First-principles data

Crystal & Case & Method & Remark & Result \\
\hline
Hf$_{0.5}$Zr$_{0.5}$O$_2$ in the tetragonal P42/nmc phase with 6.25% silicon substitution on the cation sublattice & clamped to the polar phase's (111) plane at 0% biaxial strain, in its own lowest orientation, one quasi-random Hf15Zr15Si2O64 cell & r2SCAN+rVV10 & the tetragonal cell is distorted, and is tetragonal only on average & crystal volume per cation-sublattice site 33.50 Å^3; mean biaxial stress (tension positive) 1.6 GPa \\
amorphous InGaZnO$_4$ cooled from the melt at 270 K/ps & O atom (neighbours Ga at 1.83 Å (which has 4 O), Zn at 1.96 Å (4 O), In at 2.13 Å (6 O)), defect-free, quenched sample 1, 1 eV broadening, energy scale calibrated to ZnO's measured peak & r2SCAN with half a core hole & not checked against measurements; a learned potential made the glass & X-ray absorption cross-section σ at O K-edge peak 1 of 5 1.13 Mb; O K-edge absorption cross section at the 2nd of 5 peaks 0.96 Mb; peak absorption cross section σ$_{peak}$ at the oxygen K edge (3rd peak out of 5) 0.95 Mb; O K-edge XAS peak cross-section (peak 4 of 5) 0.67 Mb; O K-edge XAS peak cross-section (peak 5 of 5) 0.37 Mb \\